## intermediate in the aqueous oxidation of the Si-H bond of Si(GeH3)3-H (a cluster model of SiGe) by ClO⁻, 3 further explicit waters, etchant at 1 mol/L, multistep oxidation; at this point: adduct
ωB97M-V/SMD//B3LYP-D4 results
Si-H Wiberg bond order (bond to the leaving group): 0.90
intrinsic atomic orbital charge on the central Si: 0.40 e
intrinsic atomic orbital charge on the leaving H: -0.14 e
Si-O Wiberg bond order (new bond): 0.31